Calculated properties

DFT (r2SCAN) run on Fe7Rh (space group R-3m), neutral Rh vacancy, 32-atom cell, Fe-rich finished: defect formation energy = 2.03 eV